r2SCAN ΔSCF on r2SCAN+rVV10 geometries gives a surface Hf atom (bonded to 3 O and 4 F, and to F of the adsorbate; 2.1 Å below the adsorbate-free surface's top heavy atom) beside intact adsorbed ClF3 on surface-fluorinated (-111)-oriented monoclinic HfO₂ (fluorine areal density 18.3 nm⁻²) (coverage 0.76 per nm²) (remark: its lab check passed, but had no case like this; the surface is metastable, as it has a lower form; partly dissociated, with a bond stretched by over 18%; a bond of the surface opens; less sure for a transition metal in a compound) a Hf 4f7/2 BE shift from the substrate signal of 1.01 eV, a Hf 4f7/2 XPS shift due to initial-state effects, measured from the substrate's own peak of 0.73 eV and a final-state component of the Hf 4f7/2 CLS (referenced to the substrate line) of 0.28 eV.